DFT results

According to r²SCAN on HSE06 geometries, C on O's site next to Ta on Hf's site in monoclinic HfO2 [P21/c] (charge -2, spin 1/2, on the O site with 4 Hf at a mean 2.20 Å, about C1 symmetry, nucleus: Hf with 7 O at 2.05 to 2.27 Å, 3.4 Å from the atom with the most spin) (remark: hardly checked against measurements for such a metal; the isotropic part lacks core polarization) has a ¹⁷⁷Hf Fermi contact hyperfine interaction of 7.89 MHz and a ¹⁷⁷Hf dipolar HFC A_dip (A∥ = A_iso + 2A_dip) of -0.30 MHz.